compound, space group, method, remark, ΔHf [eV/atom]
NbAg, Pm-3m, PET-OMAD-S (machine-learned potential), -, 0.53
Mo3WS8, P-6m2, r2SCAN meta-GGA, doubtful: it includes the strain energy of another functional's geometry, -0.95
CaSrNb2O6, P4/mmm, DFT (PBE), -, -2.79
VNiSi, F-43m, DFT (PBEsol), -, -0.35